DFT results

* ZrHfB4 [Pmmm, No. 47]: PET-OMAD-S (machine-learned potential) (remark: without LO-TO splitting) highest optical phonon frequency at Γ 757 cm⁻¹